Computed values

At the HSE06 (relaxed in HSE06) level, interstitial Cl in amorphous Ga-Zn-O with an Ga/Zn atomic ratio of 1/2 (remark: a learned potential made the glass; not checked against measurements; a lower hop is often missed; one hop doesn't show how mobile it is) shows a σ_site of the lowest single-jump barrier for Cl migration, charge -1 of 0.38 eV. According to DD-PBE0, V_O in a-In-Al-O (In:Al = 2:1) (remark: a learned potential made the glass; not checked against measurements) has a standard deviation across sites of the minimum activation energy for a single vacancy jump, in the +2 charge state of 0.32 eV.